First-principles data

Q: What does hybrid DFT (HSE06) give for a Br_F center in beta-yttrium fluoride (Wyckoff position 4c, coordinated by 3 Y and 8 F at 2.63 Å on average)?
A: The distance from the Br atom to its nearest neighbour, Y (charge -4) is 2.69 Å and the displacement of the Br atom from the lattice site (charge -4) is 0.36 Å.

Task: estimate the r²SCAN on r²SCAN+rVV10 geometries result for a Si atom (bonded to 3 H and N, and to O of the surface) of intact adsorbed SiH3(NiPr2) on bare monoclinic HfO2(-111) (coverage 0.76 per nm²) (remark: at best metastable, as a reacted form is lower).
Answer: Bader charge of Si (ground state) 2.83 e, Bader charge of Si (with the core hole, counting its charge) 2.22 e and adsorbate's gain of Bader electrons with the core hole (which overstates the charge transfer) 0.29